Calculated properties

bixbyite In2O3 (Ia-3), C on O's site next to Ti on In's site, charge +2, spin 1/2, on the In site with 6 O at a mean 2.19 Å, about C1 symmetry, nucleus: In with 5 O at 2.12 to 2.16 Å, 3.46 Å from the atom with the most spin | r2SCAN on HSE06 geometries (remark: the isotropic part lacks core polarization) | A_iso(¹¹⁵In): 52.8 MHz | ¹¹⁵In dipolar hyperfine coupling T (A∥ = A_iso + 2T): 3.26 MHz
monoclinic HfO2 (P21/c, No. 14), indium–zirconium complex (In_Hf–Zr_Hf), charge 0, spin 1/2, about C1 symmetry, nucleus: In with 7 O at 2.09 to 2.49 Å, part of the defect, 2.49 Å from the atom with the most spin | HSE06 (remark: the isotropic part lacks core polarization) | A_iso(¹¹⁵In): -128 MHz | ¹¹⁵In dipolar hyperfine coupling T (A∥ = A_iso + 2T): 2.77 MHz
β-Ga2O3, indium–oxygen complex (In_Ga–O_i), charge -1, spin 1/2, on the Ga site with 6 O at a mean 2.00 Å, about C1 symmetry, nucleus: In with 7 O at 2.10 to 2.29 Å, part of the defect, 2.29 Å from the atom with the most spin | PBEsol on HSE06 geometries (remark: this charge is never the stable one; the isotropic part lacks core polarization) | A_iso(¹¹⁵In): -115 MHz | ¹¹⁵In dipolar hyperfine coupling T (A∥ = A_iso + 2T): -2.69 MHz
zinc-blende InP, arsenic substituting for indium (As_In), charge +1, spin 1/2, about Td symmetry, nucleus: In with 4 P at 2.56 to 2.57 Å, 6.5 Å from the atom with the most spin, mean of 12 alike | PBEsol on HSE06 geometries (remark: the isotropic part lacks core polarization) | A_iso(¹¹⁵In): 20.2 MHz | ¹¹⁵In dipolar hyperfine coupling T (A∥ = A_iso + 2T): 1.04 MHz
InGaZnO4 (P2/m, No. 10), rhenium substituting for gallium (Re_Ga), Ga and Zn ordered in rows, charge +1, spin 3/2, about C1 symmetry, nucleus: In with 6 O at 2.13 to 2.25 Å, 3.7 Å from the atom with the most spin | PBEsol on HSE06 geometries (remark: the isotropic part lacks core polarization) | A_iso(¹¹⁵In): 60.1 MHz | ¹¹⁵In dipolar hyperfine coupling T (A∥ = A_iso + 2T): 1.73 MHz
wurtzite GaN, indium–vacancy complex (In_Ga–V_Ga), charge 0, spin 3/2, about Cs symmetry, nucleus: In with 4 N at 2.06 to 2.15 Å, part of the defect, 3.22 Å from the atom with the most spin | DD-PBE0 on HSE06 geometries (remark: the isotropic part lacks core polarization) | A_iso(¹¹⁵In): -26.3 MHz | ¹¹⁵In dipolar hyperfine coupling T (A∥ = A_iso + 2T): 0.91 MHz
rutile SnO2 (P42/mnm), In on Sn's site next to Nb on Sn's site, charge +1, spin 1/2, about Cs symmetry, nucleus: In with 6 O at 2.09 to 2.28 Å, part of the defect, 2.28 Å from the atom with the most spin | HSE06 (remark: the isotropic part lacks core polarization) | A_iso(¹¹⁵In): -47.0 MHz | ¹¹⁵In dipolar hyperfine coupling T (A∥ = A_iso + 2T): -1.88 MHz